DFT results

BLYP gives CdPb₃Sn₂S₆ (cadmium lead tin sulfide) in Pm, monoclinic (at a pressure of 3 GPa) a calculated Eg of 0.4 eV.
RS-DDH gives B4 MgSe (biaxial ε∥ = +1.2%, (101̄0) plane) a calculated Eg of 4.0 eV. As measured, unstrained MgSe (zinc blende, F-43m) has a band gap of 4.05 eV (300 K).
DFT (PBEsol) gives NaLaSn₂O₆ (sodium lanthanum tin oxide) in R3, rhombohedral a calculated Eg of 2.2 eV.
GW (G0W0@HSE06) gives In₂O₃ (indium oxide) in R3̄, rhombohedral a calculated Eg of 3.0 eV. As measured, In2O3 (bixbyite, Ia-3) has a band gap of 2.7 eV (indirect, from optical absorption, approximate).
r²SCANh predicts that GaO in Immm has a calculated Eg of 3.1 eV.
r²SCANh gives BiNaFr₂H₂F₄ in I4/mmm, tetragonal a calculated Eg of 3.3 eV.
vdW-DF-cx gives Sb₆GaP₃As₄ in R3m, rhombohedral (in the unit cell of In₆GaP₃As₄) a calculated Eg of 0.0 eV.
HSE06 hybrid DFT predicts that MgSn₂Se₃ (magnesium tin selenide) in P3̄m1, trigonal has a calculated Eg of 0.3 eV.